Task: estimate the r2SCAN+rVV10 result for hexagonal titanium (0001) on a rhombohedral boron subphosphide (01-12) substrate, coincidence cell 2 (remark: this method failed a lab check: work of separation).
Answer: work of separation 4.95 J/m^2